V3GaC in Cmcm by r²SCAN+rVV10 → formation energy from the elements -0.50 eV/atom